Calculated properties

Crystal, Symmetry, Method, Refractive index at long wavelengths, Electronic permittivity, Refractive index at 589 nm, Birefringence at long wavelengths, Birefringence at 589 nm, Onset of direct absorption at 1 per μm [eV]
NaTl3Ce2Se6, C2/m, r²SCAN+rVV10 shifted to the HSE06 gap, 2.95, 8.70, 3.89, 0.088, 0.214, 1.54